First-principles data

According to DFT (r2SCAN), Cs₃F₈Ti (space group Cmcm, No. 63) has an E_f of -3.14 eV atom⁻¹. According to r2SCAN+rVV10, C₅H₉N₅S (space group P2₁/c, No. 14) has an E_f of -0.14 eV atom⁻¹. At the DFT (r2SCAN) level, K₅NpO₅ (space group C2, No. 5) shows an E_f of -2.12 eV atom⁻¹. At the r2SCAN+rVV10 level, CH₆O₈P₂Pu (space group P2₁/c, No. 14) shows an E_f of -1.76 eV atom⁻¹. According to r2SCAN+rVV10, C₁₄H₁₄CuN₄O₆ (space group P1̄, No. 2) has an E_f of -0.28 eV atom⁻¹. At the DFT (r2SCAN) level, AlY₂ (space group Pnma, No. 62) shows an E_f of -0.34 eV atom⁻¹. At the r2SCAN+U level, CoF₄Tl₂ (space group C2/m, No. 12) shows an E_f of -2.12 eV atom⁻¹. At the r2SCAN+rVV10 level, RhIrSb6 (space group C2/m) shows an E_f of -0.41 eV atom⁻¹. According to DFT (r2SCAN), CaPd₂Sb (space group Pnma, No. 62) has an E_f of -0.84 eV atom⁻¹. At the DFT (r2SCAN) level, ScPt5B (space group P4/mmm) shows an E_f of -0.73 eV atom⁻¹. At the DFT (r2SCAN) level, MgPt₄Ti₂Zn (space group R3̄m, No. 166) shows an E_f of -0.87 eV atom⁻¹. At the r2SCAN+U level, CaCrO₆Si₂ (space group Pbca, No. 61) shows an E_f of -2.93 eV atom⁻¹. At the DFT (r2SCAN) level, CaCu₂GaS₄ (space group I4̄2m, No. 121) shows an E_f of -0.96 eV atom⁻¹. According to r2SCAN+rVV10, CdKSb (space group P4/nmm, No. 129) has an E_f of -0.51 eV atom⁻¹. According to DFT (r2SCAN), Bi₂CeLi₃Se₆ (space group C2/m, No. 12) has an E_f of -1.19 eV atom⁻¹. At the DFT (r2SCAN) level, Sc2Ti4Ge3N3 (space group C2/c) shows an E_f of -1.35 eV atom⁻¹. According to r2SCAN+rVV10, Ag₂Br₈IrRb (space group P1̄, No. 2) has an E_f of -0.60 eV atom⁻¹. At the r2SCAN+U level, NpMoO4 (space group Cmmm) shows an E_f of -2.69 eV atom⁻¹. At the DFT (r2SCAN) level, InTi4N2S (space group P-6m2) shows an E_f of -1.49 eV atom⁻¹. According to DFT (r2SCAN), BaMnS₃ (space group P6₃/mmc, No. 194) has an E_f of -1.48 eV atom⁻¹. According to DFT (r2SCAN), Ba₂GaSn (space group P2₁/m, No. 11) has an E_f of -0.68 eV atom⁻¹. According to r2SCAN+U+rVV10, Cl₂H₂MnNiO₂ (space group P3m1, No. 156) has an E_f of -1.33 eV atom⁻¹. According to DFT (r2SCAN), La₂Ru₂Y₃ (space group C2/m, No. 12) has an E_f of -0.28 eV atom⁻¹. At the r2SCAN+rVV10 level, C₅H₁₀N₇NaO₂ (space group P1̄, No. 2) shows an E_f of -0.31 eV atom⁻¹. According to DFT (r2SCAN), AgK₂NbO₄ (space group I4̄, No. 82) has an E_f of -2.02 eV atom⁻¹. According to r2SCAN+rVV10, C18H24I2 (space group P-1) has an E_f of -0.11 eV atom⁻¹. At the DFT (r2SCAN) level, CaCd₂F₈Li (space group Pmmm, No. 47) shows an E_f of -2.75 eV atom⁻¹. According to r2SCAN+U, Cl₉Cs₃NpTl₂ (space group P3̄m1, No. 164) has an E_f of -1.94 eV atom⁻¹. According to DFT (r2SCAN), AsCo₅Ga₂ (space group Pbam, No. 55) has an E_f of -0.06 eV atom⁻¹. At the DFT (r2SCAN) level, AuBa₆Pd₂Rh (space group R3, No. 146) shows an E_f of -0.44 eV atom⁻¹. According to r2SCAN+rVV10, As₄Ga₃K₃ (space group Pnna, No. 52) has an E_f of -0.59 eV atom⁻¹. At the DFT (r2SCAN) level, BiC₂O₆Sr (space group C2/c, No. 15) shows an E_f of -1.83 eV atom⁻¹.